Calculated properties

## monoclinic HfO2 in P21/c, Rh atom occupying a Hf lattice site, total spin moment of 0 μB in the -1 charge state and 1 μB in the -2 charge state
HSE results
ΔQ (-1/-2): 2.84 amu^½ Å
maximum atomic displacement between charge states -1 and -2: 0.35 Å

## β-Si3N4 in P63/m, S on N's site, on the N site with 3 Si neighbours at a mean 1.74 Å, net spin 0 μB at charge -1 and 1 μB at charge -2, in a metastable form at charge -1
DD-r2SCAN results
remark: it has rearranged away from the named sites; one charge is never the lowest (negative U)
ΔQ (-1/-2): 3.74 amu^½ Å
maximum atomic displacement between charge states -1 and -2: 0.49 Å

## Si, Fe on a lattice site, total spin moment of 4 μB in the 0 charge state and 5 μB in the -1 charge state
DD-r2SCAN results
remark: the spin is unsure
ΔQ (0/-1): 1.31 amu^½ Å
maximum atomic displacement between charge states 0 and -1: 0.07 Å